DFT results

1. amorphous GeSe, reaction Ge-Ge + H2 → Ge-H + H-Ge of one molecule with one Ge-Ge bond, at one 2.72 Å bond picked as typical, with the attacked Ge bonded to 2 Se and 1 Ge, and the leaving Ge to 2 Se and 2 Ge at angles of 114°, 115° and 127° to the bond: r2SCAN+rVV10 (remark: this method missed its lab check on reaction energies; a learned potential made the glass) overall reaction energy from the free gas molecule and guest-free glass to the product (negative if downhill) 0.53 eV
2. an N vacancy with added F near the interface of Al2O3 on GaN(0001), 4.1 Å into the GaN from interface 1, the Ga face, (0001), of GaN against Al2O3: HSE06 hybrid DFT (remark: one site in one model; not checked against measurements) passivation energy referenced to molecular F2 (negative = exothermic, EF at mid-gap of GaN) -4.29 eV, HF-based passivation reaction energy with 1/2 H2 by-product (negative if exothermic), Fermi energy at mid-gap of GaN -1.39 eV